[harmonic transition-state theory on r2SCAN+rVV10//rev-vdW-DF2] reaction Ru(PhEt)(chd)* → Ru(cyclo[C(CH2CH2)CHCHCHCHCH])(chd)* + H* on Ru(10-15) precovered with 5.9 NH per nm², 1.69 nm² cell, PhEt: ethylbenzene, chd: 1,3-cyclohexadiene (remark: the same calculation in rev-vdW-DF2 missed its lab check on clean surfaces' barriers; the layer rearranges into a higher form than its reference, and a lower one may exist; the search may have missed a lower arrangement of the layer; may be too fast, as any rise to the separated fragments isn't counted): log10 of the reaction probability per collision from the gas (300 °C, if the layer doesn't block it) = 0.0